Calculated properties

- beta-gallium oxide: PBEsol (partly with r2SCAN force constants) (remark: the longest shear waves are probably too slow) slow S-wave velocity V_S2 averaged over propagation directions 3.08 km/s, directionally averaged fast transverse sound velocity 3.97 km/s